Simulation summary

When the reaction Mo(CO)6 → Mo(CO)5* + CO at a full inhibitor layer of 1,2,4-triazole (bound by triazole + OH* → C2H2N3* + H2O; 3.4 per nm²), less one molecule per cell, on amorphous SiO2 with 4.1 OH per nm² (1.45 nm² cell) is calculated with r2SCAN+rVV10 (remark: one patch of a glass that a learned potential made; the slab has a lower form), the Bader charge of the reacting O atom at the transition state is -1.68 e, the Bader charge of the reacting Mo atom at the transition state is 1.40 e and the Bader charge of the reacting C atom at the transition state is 1.20 e.